DFT results

Within DFT-LDA, a (110)-oriented TiNbGe$_{4}$ surface in F222 (8.6 Å thick film) is found to have an average DOS within approximately ±0.2 eV of the Fermi level of 0.688 states/eV per atom. Au$_{3}$In in Pmmn was studied in WC, where its average DOS within approximately ±0.2 eV of the Fermi level equals 0.307 states/eV per atom.